We ran DFT-r2SCAN on an In atom (with a share of the trapped electrons; neighbours O at 2.13, 2.15, 2.19 and 2.33 Å; nearest metal Ga at 2.73 Å; 4.96 Å from the defect) at an O vacancy holding one H (charge -1; as H on metal; the missing O was bonded to 3 Ga; nearest metals Ga at 1.9 Å, Ga at 2.4 Å, Ga at 2.5 Å, Ga at 2.7 Å and Zn at 3.4 Å) in a-InGaZnO4 (cooling rate 3 K/ps) (remark: not checked against measurements; a learned potential made the glass; it may ionize in a larger cell; metals trap two of the electrons, and in HSE06 such forms are almost never as stable as charge +1; without the cell's charged background, about 0.2 eV higher per unit of positive charge; with the core hole its sign may differ) and found that its initial-state In 1s core-level shift (CLS) from the mean In binding energy in the defect-free film is 0.25 eV and its initial-state In 1s core-level binding energy shift relative to the same atom in the defect-free structure is -0.24 eV.